DFT results

[r2SCAN+U] V2Cs2HF5 (P4/mmm): mean atomic volume = 15.4 Å3/atom
[r2SCAN+rVV10] CsAlI4 (cesium aluminum iodide) (I-42m): mean atomic volume = 50.0 Å3/atom
[r2SCAN+U] Ni2F7 (nickel fluoride) (Imma): mean atomic volume = 12.1 Å3/atom
[DFT-PBE] Li7ZnSi (lithium zinc silicide) (P3m1): mean atomic volume = 15.7 Å3/atom